Simulation summary

Q: What does RPBE//rev-vdW-DF2 give for CCHCHCHCHC on the (100) surface of iridium (remark: the same calculation in rev-vdW-DF2 missed its lab check)?
A: The E_f (vs. CH4(g), H2(g)) is 7.39 eV.

Q: What does r2SCAN+rVV10//rev-vdW-DF2 give for Al(CH2CHCH2)I adsorbate on Ni2Al3(10-11), Al-terminated (remark: the same calculation in rev-vdW-DF2 missed its lab check; some starts fell apart, so it may be short-lived)?
A: The E_f (vs. Al(s), CH4(g), HI(g), H2(g)) is 0.24 eV.

Task: estimate the optB88-vdW//rev-vdW-DF2 result for HCOO on Rh(111) with 1.9 preadsorbed MeCp ligands per nm² (1.57 nm² surface supercell) (remark: the same calculation in rev-vdW-DF2 missed its lab check on clean surfaces).
Answer: formation energy taking H2O(g), CH4(g) and H2(g) as reference states 0.83 eV

Task: estimate the r2SCAN+rVV10//rev-vdW-DF2 result for CH2C(C)CH on Al/Ru-terminated RuAl(110) (remark: the same calculation in rev-vdW-DF2 missed its lab check; the slab's lower magnetic state isn't used).
Answer: E_f (vs. CH4(g), H2(g)) 4.94 eV